DFT results

Q: What does r²SCAN+rVV10 give for Al-substituted Pbca HfO2 (antipolar orthorhombic), Al/(all cations) = 6.25%, compensating O vacancy site fraction = 1.56% (lattice-matched to the polar phase's (001) plane under -2% biaxial strain, own minimum-energy orientation, cation disorder from a single Hf30Al2O63 SQS)?
A: The volume per cation site is 32.54 Å³ and the mean in-plane stress (positive if tensile) is 0.9 GPa.

Task: estimate the r²SCAN+rVV10 result for polar orthorhombic (Pca21) ZrO2 with Ca on 3.12% of the cation sites and compensating vacancies on 1.56% of the O sites ((111) film with εxx = εyy = +1% in the film plane, one Zr31CaO63 SQS supercell, all polar units switched together via the tetragonal phase).
Answer: volume per cation site (at the transition state) 34.29 Å³ and computed band gap (at the transition state) 4.25 eV

Task: estimate the r²SCAN+rVV10 result for wz-AlN with a cation-site In concentration of 33.3% ((0001) film, biaxial strain ε = +3%, one Al32In16N48 quasirandom cell, lowest-lying unconstrained +P to −P path found, 48 f.u.).
Answer: volume per cation site (at the transition state) 24.92 Å³, c/a ratio (at the transition state) 1.546 and computed band gap (at the transition state) 1.94 eV

Task: estimate the r²SCAN+rVV10 result for tetragonal (P42/nmc) Hf0.5Zr0.5O2 doped with 6.25 at.% Ce (cation basis) (lattice-matched to the polar phase's (001) plane under -1% biaxial strain, own minimum-energy orientation, cation disorder from a single Hf15Zr15Ce2O64 SQS).
Answer: volume per cation site 33.42 Å³ and mean in-plane stress (positive if tensile) -3.0 GPa

Task: estimate the r²SCAN+rVV10 result for lanthanum and tantalum co-doped HfO2, monoclinic P21/c polymorph, 6.25% and 6.25% of cation sites respectively (lattice-matched to the polar phase's (001) plane under 0% biaxial strain, own minimum-energy orientation, cation disorder from a single Hf28La2Ta2O64 SQS).
Answer: volume per cation site 34.62 Å³ and mean in-plane stress (positive if tensile) -0.9 GPa

Task: estimate the r²SCAN+rVV10 result for antipolar orthorhombic (Pbca) Hf0.5Zr0.5O2 with La on 6.25% of the cation sites, Y on 6.25% of the cation sites and compensating vacancies on 3.12% of the O sites (stress-free, one quasi-random Hf14Zr14La2Y2O62 cell).
Answer: volume per cation site 34.37 Å³

Task: estimate the r²SCAN+rVV10 result for polar orthorhombic (Pca21) HfO2 with Ca on 3.12% of the cation sites and compensating vacancies on 1.56% of the O sites (lattice-matched to the polar phase's (111) plane under -3% biaxial strain, own minimum-energy orientation, cation disorder from a single Hf31CaO63 SQS).
Answer: volume per cation site 32.17 Å³ and mean in-plane stress (positive if tensile) -13.1 GPa

Task: estimate the r²SCAN+rVV10 result for La,Gd-codoped t-Hf0.5Zr0.5O2 (P42/nmc) with 3.12% La and 3.12% Gd on the cation sublattice and 1.56% of O sites vacant for charge compensation (zero stress, one Hf15Zr15LaGdO63 special quasirandom structure (SQS)) (remark: the tetragonal cell is distorted, and is tetragonal only on average).
Answer: volume per cation site 33.89 Å³